Computed values

[SevenNet-l3i5 (machine-learned potential)] In5GaN3Sb3 (Pmm2, No. 25) (remark: doubtful: it relaxed to a cell whose proportions differ from the given one's by over 8%; without LO-TO splitting): ω_max(Γ) = 468 cm⁻¹
[CHGNet 0.3.0 (machine-learned potential)] zirconium sulfide (ZrS2), two-dimensional crystal (remark: without LO-TO splitting): ω_max(Γ) = 301 cm⁻¹